Task: estimate the GGA-PBEsol result for Cs2BiAsO4 (C2) (on the lattice of Cs2BiSbO4) (remark: doubtful).
Answer: electron effective mass 0.90 m_0

Q: What does LAK give for Nb<sub>2</sub>MnFe (P4/mmm) (remark: doubtful: it includes the strain energy of another functional's geometry)?
A: The ΔE<sub>f</sub> is 0.27 eV per atom.

Task: estimate the rev-vdW-DF2+U result for Hf3TiO8 (Pmm2) (remark: doubtful: it includes the strain energy of another functional's geometry).
Answer: energy difference ΔE with respect to the Immm ordered configuration 1.850 meV/atom

Q: What does GGA-PBEsol give for SnZn3S4 (Cmmm)?
A: The D(E) averaged from about 0.2 eV below to about 0.2 eV above E<sub>F</sub> is 0.163 states/eV per atom.

Q: What does DFT-LDA give for CsBiO<sub>3</sub> (Pm-3m) (on the lattice of RbBiO3)?
A: The isotropic aggregate V<sub>P</sub> is 5.151 km s⁻¹, the S-wave velocity of the polycrystalline material is 3.035 km s⁻¹ and the θ<sub>D</sub> from elastic constants is 403.3 K.

Task: estimate the GGA-PBE result for In<sub>2</sub>GaP<sub>3</sub> (Cm) (remark: doubtful: it includes the strain energy of another functional's geometry).
Answer: ΔE<sub>f</sub> -0.30 eV per atom

Q: What does RPBE+D3 give for wurtzite aluminium arsenide?
A: The stiffness matrix element C33 is 153.9 GPa and the stiffness matrix element C44 is 31.80 GPa.

Q: What does PET-OMat-S (machine-learned potential) give for LaIrGe (I41md) (-0.8% uniaxial strain along [001])?
A: The volume is 23.1 Å³ per atom.

Q: What does SevenNet-0 (machine-learned potential) give for Zn3Bi2 (Pn-3m)?
A: The volume is 29.2 Å³ per atom.

Q: What does PET-OMAD-S (machine-learned potential) give for antifluorite dimagnesium germanide (Fm-3m)?
A: The volume is 21.4 Å³ per atom.

Q: What does PET-MAD-S 1.6 (machine-learned potential) give for MoP (P-6m2) (-0.8% biaxial strain in the (0001) plane)?
A: The softest optical mode frequency at q = 0 (negative if unstable) is 344.8 1/cm.

Q: What does GGA-PBE give for zinc-blende cadmium(II) sulfide (F-43m) (+3% biaxial strain in the (001) plane, other dimensions held)?
A: The softest optical mode frequency at q = 0 (negative if unstable) is 190.0 1/cm.